First-principles data

Sc3ZrO (Pm-3m), at the lattice parameters of Y3ZrO | OFR2 | density of states within about 0.2 eV of the Fermi level 1.854 states/eV per atom
HfSnSe2Te2 (C2/m) | rev-vdW-DF2 | lowest optical phonon at the zone centre (negative if imaginary) 34.11 cm⁻¹
Nb5Pb (Cmmm) | DFT-HSE06 (remark: without LO-TO splitting) | highest zone-center phonon frequency 239 cm⁻¹
Cu2GaBTe4 (I-4), -1% uniaxial strain along [100] | DFT-r2SCAN | lowest optical phonon at the zone centre (negative if imaginary) 63.02 cm⁻¹
beta-molybdenum diboride (R-3m), at p = 5 GPa | DFT-PBEsol (remark: without LO-TO splitting) | highest zone-center phonon frequency 949 cm⁻¹
GeSi2C3 (Cm), (001) in-plane biaxial strain of -1% | DFT-r2SCAN | energy relative to the unstrained cell 3.453 meV/atom | mean in-plane stress, positive in tension -4.842 GPa
Pb3CdSSe3 (R3m) | r²SCAN+SOC (remark: doubtful: it includes the strain energy of another functional's geometry) | formation energy -0.58 eV per atom
TiGeO4 (I-4m2), -1.2% biaxial strain in the (001) plane | DFT-PBEsol (remark: doubtful) | mean electron effective mass 1.05 electron masses
SnGeSi (C2/m), (100) in-plane biaxial strain of -0.8% | BEEF-vdW | volume 26.3 Å³ per atom
MgTlBiCl6 (P312), (11-20) in-plane biaxial strain of +2.4% | DFT-r2SCAN | strain normal to the (11-20) plane -2.420 %
CaPdP (P6_3/mmc) | rev-vdW-DF2 | calculated band gap 0.00 eV
ZrSn3SSe7 (P3m1) | vdW-DF2 | volume 29.1 Å³ per atom
RbKCaSnO4 (P2/m), -1.5% biaxial strain in the (001) plane | DFT-r2SCAN | lowest optical phonon at the zone centre (negative if imaginary) 80.70 cm⁻¹ | mean electronic relative permittivity 3.399 | long-wavelength refractive index (mean over directions) 1.844
TaZn3 (P4/mmm) | DFT-r2SCAN (remark: doubtful) | mean Fermi velocity 6.743 10⁵ m/s
CsMgAgS2 (Cmme), (010) in-plane biaxial strain of -3% | DFT-HSE06 (remark: without LO-TO splitting) | highest zone-center phonon frequency 398 cm⁻¹
WPd2 (Immm), (001) in-plane biaxial strain of +1% | DFT-r2SCAN | lattice constant a 2.780 Å | lattice constant b 3.979 Å | lattice constant c 8.149 Å | density 14.62 g/cm³ | mean distance to the nearest neighbour 2.708 Å | shortest distance from Pd to its first shell of neighbours 2.700 Å
Hf4GaSi (I422) | MACE-MPA-0 (machine-learned potential) | lowest optical phonon at the zone centre (negative if imaginary) 74.81 cm⁻¹
indium phosphide (P6_3/mmc), at p = 2 GPa | optB88-vdW | lowest optical phonon at the zone centre (negative if imaginary) 73.66 cm⁻¹
Zn2SnTe2Se2 (P2) | DFT-PBEsol (remark: without LO-TO splitting) | highest zone-center phonon frequency 212 cm⁻¹
RbLi2YCl6 (R-3) | WC (remark: doubtful) | hole mass (harmonic mean over directions) 1.623 m_e
Cu2CdPbSe2Te2 (Fmm2), at 2 GPa | DFT-r2SCAN | density of states within about 0.2 eV of the Fermi level 0.212 states/eV per atom
HfZr3Ag2 (P4mm) | PET-OMAD-S (machine-learned potential) | shear modulus (Hill average) 34.79 GPa | Young's modulus (Hill average) 93.70 GPa | elastic constant C11 140.8 GPa | elastic constant C12 61.19 GPa | elastic constant C13 97.93 GPa | elastic constant C33 129.1 GPa
TaCoAl (Imma) | MACE-MPA-0 (machine-learned potential) | bulk modulus 194 GPa
Na2LiTaO4 (Cm) | v2-sregTM (remark: doubtful) | mean electron effective mass 1.08 electron masses